Within rev-vdW-DF2, the formation of CH3CH2O* and H* from CH3CH2OH* on the Ru(0001) slab with Cp preadsorbed at a surface density of 1.9 nm⁻² (1.59 nm² cell) (remark: this method missed its lab check on clean surfaces' barriers; the clean surface's cell may differ in width) is found to have a ΔEa,app (covered − clean), with gas-phase reference states of -0.04 eV. an O vacancy near the interface of amorphous SiO2 on amorphous InGaZnO4 (1.2 Å into the amorphous InGaZnO4 from interface 2, at a site bonded to 3 In) was studied in HSE06 hybrid DFT (remark: one site in one model), where its net spin magnetic moment in charge state -2 equals 0.00 μ_B and its shortest In-In distance across the vacancy in charge state -2 equals 2.90 Å. Within r2SCAN meta-GGA, Al in Fm-3m, cubic (in tension along [111], other stresses relaxed) is found to have a minimum eigenvalue of the acoustic tensor at 12.5% tensile strain of 13.8 GPa and a minimum eigenvalue of the acoustic tensor at 15% tensile strain of 9.8 GPa. Co(iPr-dad)2 adsorbed on Al/Co-terminated CoAl(110) (iPr-dad: 1,4-diisopropyl-1,4-diazabutadiene) was studied in rev-vdW-DF2 (remark: this method missed its lab check), where its adsorbate binding energy (negative = attractive) equals -2.08 eV and its E_f (vs. Co(s), CH4(g), NH3(g), H2(g)) equals 13.94 eV. Within PBEsol on HSE06 geometries, Al replacing Si (AlSi) in sinoite (Si2N2O) (charge 0, spin 1/2, about C1 symmetry, nucleus: N with 3 Si at 1.71 to 1.73 Å, 2.77 Å from the atom with the most spin) is found to have an isotropic ¹⁴N hfcc of 0.46 MHz, a nitrogen-14 anisotropic hyperfine parameter (A∥ − a)/2 of 2.50 MHz, a ¹⁴N NQCC of -1.72 MHz and a Voronoi spin population of the atom of 0.048 electrons. A C atom (bonded to O and Co) of intact adsorbed Co(CO)3(NO) on bare RuAl(110) (coverage 1.00 per nm²) was studied in PBEsol ΔSCF on r²SCAN+rVV10 geometries (remark: its lab check passed, but had no case like this; at best metastable, as a reacted form is lower), where its C 1s XPS peak position on a Fermi-referenced binding-energy scale calibrated with one measured line equals 285.89 eV. Within PBEsol ΔSCF on r²SCAN+rVV10 geometries, a surface O atom (bonded to 3 Hf, and to Si of the adsorbate; 1.0 Å below the adsorbate-free surface's top heavy atom) beside intact adsorbed SiH2(NHtBu)2 on OH-terminated m-HfO2(-111) (terminal OH: 2.3 nm⁻², bridging OH: 2.3 nm⁻²) (coverage 0.76 per nm²) (remark: its lab check passed, but had no case like this) is found to have an O 1s BE (vs. E_vac of the adsorbate-free surface, one-point calibration to experiment) of 536.09 eV and an O 1s CLS relative to the substrate component of 0.75 eV. The reaction H* + H* → H2(g) (recombinative desorption) at the two atoms of one dimer (Si-H and Ge-H) on otherwise bare Si0.5Ge0.5(001)-2×1 surface, biaxially strained by −2.0% to match the in-plane lattice of Si (2.36 nm² cell) was studied in RPBE//r²SCAN+rVV10 (remark: r2SCAN+rVV10 missed its lab check on barriers; a higher saddle may lie on the way; one random arrangement of the alloy; other bonds change too; the reference surface relaxed to a lower form; the surface rearranged as it relaxed), where its barrier height equals 1.86 eV and its reverse barrier from the adsorbed products equals 0.67 eV. Within r2SCAN meta-GGA, an O atom (bonded to 3 In and 1 Ga; 3.60 Å from the defect) at an O vacancy holding two H (charge +2; as one H on metal and a hydroxyl; the missing O was bonded to 1 In and 2 Ga; nearest metals In at 2.0 Å, Ga at 2.2 Å, Ga at 2.2 Å, Ga at 3.2 Å and In at 3.3 Å) in amorphous ternary oxide containing indium and gallium in a mole ratio of 1 to 1 (remark: such values missed their lab check; a learned potential made the glass; the structure isn't a minimum in HSE06) is found to have a ¹⁷O quadrupole coupling C_Q (eQV_zz/h) of 2.80 MHz and a quadrupolar asymmetry of 0.78. gaseous AsMe (name: methylarsenic) was studied in ωB97M-V//ωB97X-D3(BJ), where its As 4p contribution to the orbital from which the electron is removed in vertical ionisation equals 94 %, its H 1s contribution to the orbital from which the electron is removed in vertical ionisation equals 4 % and its rms radius of the orbital vacated by ionization without geometry relaxation equals 1.5 Å. Within B3LYP-D4/C-PCM, Si(CH3)2(OH)–OSiH3 + F⁻(aq) (Si–O cleavage, low-k OSG cluster model) (3 further explicit waters, etchant at 1 mol/L, associative path) (remark: this method missed its lab check) is found to have a Gibbs free energy rise ΔG (25 °C, between the two barrier-defining points of ωB97M-V) of 92.3 kJ mol⁻¹. Within DD-r²SCAN, the O self-interstitial (O_i) in corundum (Al2O3) (in its lowest form at each charge) (remark: the supercell may bias an open shell's anisotropy; not checked against measurements) is found to have a rate of change of the formation energy with equibiaxial tensile strain in (001), charge +1, Fermi level at the top of the valence band of -190 meV/%, a dE_f/dε for uniaxial stress ∥ [100] (ε > 0 in tension, q = +1, EF = E_VBM, min. over orientations) of -121 meV/% and a formation energy change per unit tensile strain under [100] uniaxial stress, highest value over orientations, q = +1, EF at the valence band maximum of -40 meV/%. The (210) surface of RuSi in Pm-3m (outer planes as cut: Si/Ru/Si/Ru at depths of 0.0/0.7/1.3/2.0 Å) was studied in optB88-vdW//rev-vdW-DF2 (remark: not checked against measurements), where its γ_surf (at mid-range chemical potentials) equals 2.12 J m-2. An O atom (bonded to 3 Ga; 3.75 Å from the defect) at interstitial H (charge -1; as a hydroxyl; nearest metals Ga at 2.3 Å, Ga at 2.4 Å, In at 2.6 Å, Ga at 2.8 Å and Ga at 3.0 Å) in amorphous In-Ga oxide (In:Ga = 1:5) was studied in r2SCAN meta-GGA (remark: not checked against measurements; a learned potential made the glass; metals trap two of the electrons, and in HSE06 such forms are almost never as stable as charge +1; without the cell's charged background, about 0.2 eV higher per unit of positive charge; with the core hole its sign may differ), where its initial-state chemical shift of the O 1s binding energy from its mean in the defect-free film equals -0.38 eV and its O 1s binding energy shift in the initial-state approximation, relative to the same atom without the defect equals 0.02 eV. Within scalar-relativistic LDA, an isolated pair of neutral Li and Cs atoms (lowest electronic state found, relative to the separate atoms) (remark: not checked against measurements) is found to have an E_int at R = 0.8 Å of 98.60 eV, an E_int at R = 0.9 Å of 67.14 eV, an E_int at R = 1 Å of 47.16 eV, an E_int at R = 1.1 Å of 33.72 eV, an E_int at R = 1.2 Å of 24.23 eV and an E_int at R = 1.3 Å of 17.39 eV. Within ωB97M-V//ωB97X-D3(BJ), gas-phase CO elimination from TaF5(CO)⁻ yielding TaF5⁻ (remark: not checked against measurements) is found to have a 0 K dissociation energy of 0.90 eV. Within r²SCAN ΔSCF, the Al-Al pair (AlHf–AlHf) in HfZrO4 in Pc, monoclinic (polar orthorhombic phase, Hf and Zr in alternate (001) planes, charge -2, atom: O with 1 Al at 1.85 Å and 2 Zr at 2.01 to 2.15 Å, 1.9 Å from the defect) (remark: such values missed their lab check) is found to have an O 1s binding energy shift with respect to the corresponding site in the pristine bulk of -1.11 eV, an O 1s BE shift referenced to the mean over O sites in the pristine host of -0.88 eV, an initial-state contribution to the O 1s core-level shift relative to the same site in the perfect crystal of -1.22 eV and a ΔEB(O 1s) due to final-state effects (vs. the same site in the pristine host) of 0.11 eV. the HfSi(210) surface reaction Si2H6* → SiH3SiH2* + H* (Si-terminated slab, cell edges b < c < a) was studied in harmonic transition-state theory on r²SCAN+rVV10//rev-vdW-DF2 (remark: the same calculation in rev-vdW-DF2 missed its lab check on barriers), where its log10 of the rate constant of the forward reaction in s⁻¹ at 200 °C equals 11.0, its log10 of the rate constant of the forward reaction in s⁻¹ at 300 °C equals 11.4, its log10 of the rate constant of the forward reaction in s⁻¹ at 400 °C equals 11.8, its log10 of the reverse rate coefficient in s⁻¹ per surface site at 300 °C, for unit coverages of the reacting species equals 6.6 and its common logarithm of the reaction probability per molecule striking the surface from the gas at 300 °C equals 0.0. gaseous Ir(PF3) (name: (trifluorophosphine)iridium) was studied in binary-encounter-Bethe (BEB) theory on Hartree-Fock orbitals with an ωB97M-V threshold (remark: not checked against measurements; Hartree-Fock's electronic state may differ from DFT's), where its Maxwellian electron-impact ionization rate coefficient at Te = 2 eV equals 4.2e-16 m³/s, its Maxwellian electron-impact ionization rate coefficient at Te = 3 eV equals 2.9e-15 m³/s, its Maxwellian electron-impact ionization rate coefficient at Te = 5 eV equals 1.6e-14 m³/s and its Maxwellian electron-impact ionization rate coefficient at Te = 10 eV equals 7.7e-14 m³/s. Within binary-encounter-Bethe (BEB) theory on Hartree-Fock orbitals with an ωB97M-V threshold, gaseous IrH(CO)2 (name: dicarbonylhydridoiridium) (remark: not checked against measurements; Hartree-Fock's electronic state may differ from DFT's) is found to have a 10 eV total electron ionisation (EI) cross-section of 0.263 Å², a 12 eV total electron ionisation (EI) cross-section of 0.942 Å², a 15 eV total electron ionisation (EI) cross-section of 2.17 Å², a 20 eV total electron ionisation (EI) cross-section of 4.26 Å², a 30 eV total electron ionisation (EI) cross-section of 7.80 Å² and a 50 eV total electron ionisation (EI) cross-section of 10.8 Å². the reaction of adsorbed TaBr2 with adsorbed H to form adsorbed TaBr and HBr on the N-terminated (10-11) surface of ε-TaN was studied in harmonic transition-state theory on rev-vdW-DF2 (remark: this method missed its lab check on barriers; only an estimate, as no saddle converged), where its log10 of the forward rate constant in site⁻¹ s⁻¹ at 200 °C and unit coverages equals -18.4, its log10 of the forward rate constant in site⁻¹ s⁻¹ at 300 °C and unit coverages equals -12.7, its log10 of the forward rate constant in site⁻¹ s⁻¹ at 400 °C and unit coverages equals -8.7 and its log10 of the reverse rate coefficient in s⁻¹ per surface site at 300 °C, for unit coverages of the reacting species equals 6.8. Within a mean-field microkinetic model on optB88-vdW//rev-vdW-DF2 (worse than guessing on published processes), thermal atomic layer deposition of WSi2 from W(CO)6 followed by SiH2I2 on the Si-terminated (112) surface of tetragonal WSi2 (doses: 10 Pa for 2 s then 100 Pa for 10 s, with 5 s purges) (remark: this model missed its lab check; growth from the precursor alone may be false; the model has no sink for the precursor's carbon, so any that stays limits growth; saturation is unsure, as dense layers rebuild the surface; unlimited, CVD-like growth from an endless supply of gas, off the film's composition) is found to have a net Si GPC at 400 °C of 3.5 atoms/nm² and a net W GPC at 400 °C of 31 atoms/nm². Within PBE0-D3(BJ), the gas-phase reaction SnH3(iBu) → SnH3 + iBu is found to have a Sn-C bond distance to the departing ligand in the reactant complex of 2.154 Å, a total Mayer-Wiberg bond order to the leaving ligand of 0.91, a relaxed bond force constant k_relaxed for the bond that dissociates of 206 N/m, a Bader fragment charge of the leaving ligand before dissociation of -0.33 e and a vertical bond dissociation energy, electronic energy only of 311 kJ mol⁻¹. Within r2SCAN meta-GGA, a Si dangling bond (backed by two Si and one O) with added Cl near the interface of HfO2/SiO2 on Si(001) (0.6 Å into the Si from interface 1, the upper (001) face of Si against SiO2) (remark: one site in one model; shallow levels aren't counted; a lower structure may be missing) is found to have a defect charge stable across the Si bandgap of 0.00 e.